First-principles data

Formula	Symmetry	Method	Formation energy per atom [eV/atom]
La2Rh2Zn15	No. 12	r²SCAN	-0.4
Pd5Al2Si	No. 55	r²SCAN	-0.8
Ga4GeSb2Te	No. 82	r²SCAN	-0.2
ZrTa2Al4	No. 139	r²SCAN	-0.4
Sr16Sc7TiW8O48	No. 2	r2SCAN+U	-3.2
Ca26Mg(O2)27	No. 139	r²SCAN	-2.1
Ti3Nb2C4	C2/m	r²SCAN	-0.9
NaLiNi2I2O12	P2	r2SCAN+U+rVV10	-0.8
ZrTaN	No. 129	r²SCAN	-1.3
Sn2Se5	No. 1	r2SCAN+rVV10	-0.2
LiC5O4NH8	No. 1	r2SCAN+D4	-0.7
PdCu5Ga2	Pbam	r²SCAN	-0.2